Calculated properties

r²SCAN run on Ca3Pt4Sn4 [I-43m, no. 217] finished: unscreened intraband plasma energy = 3.19 eV, position of the lowest plasmon resonance = 11.77 eV, solar absorptance αs (opaque) = 47 %, visible transmittance T_vis at a film thickness of 10 nm = 29 %, mean imaginary part of the interband dielectric function from 800 to 2500 nm = 23
r²SCAN run on TbCu4Au [F-43m] finished: unscreened intraband plasma energy = 3.44 eV, position of the lowest plasmon resonance = 10.25 eV, solar absorptance αs (opaque) = 39 %, visible transmittance T_vis at a film thickness of 10 nm = 23 %, mean imaginary part of the interband dielectric function from 800 to 2500 nm = 39
r²SCAN run on Ti3Co2Ga [P4/mmm] finished: unscreened intraband plasma energy = 2.67 eV, minimum unscreened plasma energy over polarizations = 2.47 eV, position of the lowest plasmon resonance = 15.58 eV, solar absorptance αs (opaque) = 47 %, visible transmittance T_vis at a film thickness of 10 nm = 20 %, width of the hyperbolic region = 0.00 eV
r²SCAN run on Ca2Y2Zn3 [R-3m, no. 166] finished: unscreened intraband plasma energy = 2.22 eV, minimum unscreened plasma energy over polarizations = 1.98 eV, position of the lowest plasmon resonance = 11.78 eV, −ε′/ε″ (633 nm) = 0.25, solar absorptance αs (opaque) = 44 %, visible transmittance T_vis at a film thickness of 10 nm = 41 %
r²SCAN run on MgNi5P3 [Cmcm, no. 63] finished: unscreened intraband plasma energy = 2.57 eV, minimum unscreened plasma energy over polarizations = 2.20 eV, position of the lowest plasmon resonance = 19.95 eV, −ε′/ε″ (633 nm) = 0.14, solar absorptance αs (opaque) = 43 %, visible transmittance T_vis at a film thickness of 10 nm = 28 %
r²SCAN run on Sc13Ni6In [R-3m, no. 166] finished: unscreened intraband plasma energy = 1.52 eV, minimum unscreened plasma energy over polarizations = 1.16 eV, position of the lowest plasmon resonance = 13.09 eV, −ε′/ε″ (633 nm) = 0.06, solar absorptance αs (opaque) = 44 %, visible transmittance T_vis at a film thickness of 10 nm = 25 %
r²SCAN run on Y4Pt3Ag [R-3m, no. 166] finished: unscreened intraband plasma energy = 5.10 eV, minimum unscreened plasma energy over polarizations = 4.82 eV, position of the lowest plasmon resonance = 11.87 eV, −ε′/ε″ (633 nm) = 0.48, solar absorptance αs (opaque) = 39 %, visible transmittance T_vis at a film thickness of 10 nm = 51 %
r²SCAN run on Sr2Pd2Si [C2/c, no. 15] finished: unscreened intraband plasma energy = 2.77 eV, minimum unscreened plasma energy over polarizations = 1.82 eV, position of the lowest plasmon resonance = 11.15 eV, −ε′/ε″ (633 nm) = 0.26, solar absorptance αs (opaque) = 45 %, visible transmittance T_vis at a film thickness of 10 nm = 37 %
r²SCAN run on Mg2CuIn3 [Cmcm] finished: unscreened intraband plasma energy = 6.72 eV, minimum unscreened plasma energy over polarizations = 5.76 eV, position of the lowest plasmon resonance = 11.68 eV, −ε′/ε″ (633 nm) = 1.3, solar absorptance αs (opaque) = 18 %, visible transmittance T_vis at a film thickness of 10 nm = 16 %
r²SCAN run on ZrNi2Ga2 [P4/nmm, no. 129] finished: unscreened intraband plasma energy = 4.04 eV, minimum unscreened plasma energy over polarizations = 2.61 eV, position of the lowest plasmon resonance = 16.39 eV, −ε′/ε″ (633 nm) = 0.13, solar absorptance αs (opaque) = 42 %, visible transmittance T_vis at a film thickness of 10 nm = 32 %
r²SCAN run on La2Ni4AsP3 [P-4m2, no. 115] finished: unscreened intraband plasma energy = 3.69 eV, minimum unscreened plasma energy over polarizations = 2.77 eV, position of the lowest plasmon resonance = 16.34 eV, solar absorptance αs (opaque) = 48 %, visible transmittance T_vis at a film thickness of 10 nm = 31 %, width of the hyperbolic region = 0.00 eV
r²SCAN run on HfCu6Al6 [Immm, no. 71] finished: unscreened intraband plasma energy = 5.15 eV, minimum unscreened plasma energy over polarizations = 4.74 eV, position of the lowest plasmon resonance = 17.19 eV, −ε′/ε″ (633 nm) = 0.09, solar absorptance αs (opaque) = 38 %, visible transmittance T_vis at a film thickness of 10 nm = 21 %
r²SCAN run on YMg4 [I4/m, no. 87] finished: unscreened intraband plasma energy = 4.04 eV, minimum unscreened plasma energy over polarizations = 3.85 eV, position of the lowest plasmon resonance = 11.10 eV, −ε′/ε″ (633 nm) = 0.36, solar absorptance αs (opaque) = 31 %, visible transmittance T_vis at a film thickness of 10 nm = 23 %
r²SCAN run on ScMnCoGe2 [I-4m2] finished: unscreened intraband plasma energy = 3.56 eV, minimum unscreened plasma energy over polarizations = 3.09 eV, position of the lowest plasmon resonance = 16.82 eV, solar absorptance αs (opaque) = 47 %, visible transmittance T_vis at a film thickness of 10 nm = 28 %, width of the hyperbolic region = 0.00 eV
r²SCAN run on LaMg4 [Immm] finished: unscreened intraband plasma energy = 4.26 eV, minimum unscreened plasma energy over polarizations = 3.47 eV, position of the lowest plasmon resonance = 11.05 eV, −ε′/ε″ (633 nm) = 1.0, solar absorptance αs (opaque) = 27 %, visible transmittance T_vis at a film thickness of 10 nm = 24 %
r²SCAN run on Sr2MgCu2 [Immm] finished: unscreened intraband plasma energy = 4.34 eV, minimum unscreened plasma energy over polarizations = 3.33 eV, position of the lowest plasmon resonance = 8.56 eV, −ε′/ε″ (633 nm) = 1.2, solar absorptance αs (opaque) = 30 %, visible transmittance T_vis at a film thickness of 10 nm = 45 %
r²SCAN+rVV10 run on MgZrSb2 [Imm2, no. 44] finished: unscreened intraband plasma energy = 2.33 eV, minimum unscreened plasma energy over polarizations = 2.00 eV, position of the lowest plasmon resonance = 15.47 eV, solar absorptance αs (opaque) = 51 %, visible transmittance T_vis at a film thickness of 10 nm = 26 %, width of the hyperbolic region = 0.00 eV
r²SCAN run on LaPd4Cu2Al [R-3m, no. 166] finished: unscreened intraband plasma energy = 4.70 eV, −ε′/ε″ (633 nm) = 0.58, solar absorptance αs (opaque) = 35 %, visible transmittance T_vis at a film thickness of 10 nm = 33 %, width of the hyperbolic region = 0.00 eV, mean imaginary part of the interband dielectric function from 800 to 2500 nm = 42
r²SCAN run on LaMg2N2 [P-3m1] finished: unscreened intraband plasma energy = 4.05 eV, minimum unscreened plasma energy over polarizations = 0.45 eV, position of the lowest plasmon resonance = 1.99 eV, onset of interband transitions = 1.17 eV, width of the transparency window above the plasmon = 0.00 eV, solar absorptance αs (opaque) = 59 %
r²SCAN run on YIrPdSi2 [I-4m2, no. 119] finished: unscreened intraband plasma energy = 3.88 eV, minimum unscreened plasma energy over polarizations = 3.54 eV, position of the lowest plasmon resonance = 16.82 eV, −ε′/ε″ (633 nm) = 0.27, solar absorptance αs (opaque) = 42 %, visible transmittance T_vis at a film thickness of 10 nm = 30 %
r²SCAN run on La6NiZn5 [Immm, no. 71] finished: unscreened intraband plasma energy = 3.23 eV, minimum unscreened plasma energy over polarizations = 3.12 eV, position of the lowest plasmon resonance = 11.84 eV, −ε′/ε″ (633 nm) = 0.14, solar absorptance αs (opaque) = 37 %, visible transmittance T_vis at a film thickness of 10 nm = 21 %
r²SCAN run on La3CuN [Pnma, no. 62] finished: unscreened intraband plasma energy = 2.36 eV, minimum unscreened plasma energy over polarizations = 2.02 eV, position of the lowest plasmon resonance = 11.37 eV, −ε′/ε″ (633 nm) = 0.42, solar absorptance αs (opaque) = 44 %, visible transmittance T_vis at a film thickness of 10 nm = 37 %
r²SCAN run on La2Rh4P3 [I-4m2] finished: unscreened intraband plasma energy = 2.14 eV, minimum unscreened plasma energy over polarizations = 1.17 eV, position of the lowest plasmon resonance = 15.46 eV, solar absorptance αs (opaque) = 49 %, visible transmittance T_vis at a film thickness of 10 nm = 28 %, width of the hyperbolic region = 0.00 eV
r²SCAN run on Sc3HfSi8 [Pmm2, no. 25] finished: unscreened intraband plasma energy = 4.58 eV, minimum unscreened plasma energy over polarizations = 2.67 eV, position of the lowest plasmon resonance = 17.57 eV, solar absorptance αs (opaque) = 42 %, visible transmittance T_vis at a film thickness of 10 nm = 22 %, width of the hyperbolic region = 0.00 eV
r²SCAN run on Ta3AuC2 [P63/mmc, no. 194] finished: unscreened intraband plasma energy = 3.74 eV, position of the lowest plasmon resonance = 19.66 eV, −ε′/ε″ (633 nm) = 0.15, solar absorptance αs (opaque) = 39 %, visible transmittance T_vis at a film thickness of 10 nm = 20 %, width of the hyperbolic region = 0.00 eV
r²SCAN run on CrAlGe [Fdd2, no. 43] finished: unscreened intraband plasma energy = 2.78 eV, minimum unscreened plasma energy over polarizations = 2.51 eV, position of the lowest plasmon resonance = 18.19 eV, solar absorptance αs (opaque) = 49 %, visible transmittance T_vis at a film thickness of 10 nm = 21 %, width of the hyperbolic region = 0.00 eV
r²SCAN run on ScCu2Ga [P63/mmc] finished: unscreened intraband plasma energy = 4.58 eV, minimum unscreened plasma energy over polarizations = 3.40 eV, position of the lowest plasmon resonance = 13.89 eV, solar absorptance αs (opaque) = 44 %, visible transmittance T_vis at a film thickness of 10 nm = 29 %, width of the hyperbolic region = 0.00 eV
r²SCAN run on CaYIn6 [P4/mmm] finished: unscreened intraband plasma energy = 6.26 eV, minimum unscreened plasma energy over polarizations = 6.16 eV, position of the lowest plasmon resonance = 11.92 eV, −ε′/ε″ (633 nm) = 1.1, solar absorptance αs (opaque) = 23 %, visible transmittance T_vis at a film thickness of 10 nm = 19 %
r²SCAN run on Ca3Ag4Si4 [Immm] finished: unscreened intraband plasma energy = 4.38 eV, minimum unscreened plasma energy over polarizations = 4.19 eV, position of the lowest plasmon resonance = 12.78 eV, −ε′/ε″ (633 nm) = 0.19, solar absorptance αs (opaque) = 45 %, visible transmittance T_vis at a film thickness of 10 nm = 46 %